{"formula": "RbK3SeTe4", "sg": "Imm2", "case": "under biaxial strain of -1.5% in the (001) plane", "xc": "HSE", "calculated E_g (direct) [eV]": 1.170}
{"formula": "Mo2WSi6", "sg": "C222", "xc": "PBE0", "calculated E_g (direct) [eV]": 1.777}